Calculated properties

We ran r²SCAN on a dilute Cu solute in WC-type NbN (P-6m2) (remark: it replaces Nb) and found that its heat of solution at saturation is 2.56 eV and its change of volume is -2.3 Å³ per solute atom.
When the dilute limit of Ga doping in ThSi2-type YSi2 (I4_1/amd) is calculated with r²SCAN (remark: it replaces Si), the heat of solution at saturation is -0.14 eV, the change of volume is 1.8 Å³ per solute atom and the strongest binding with a neighbouring vacancy is -0.01 eV.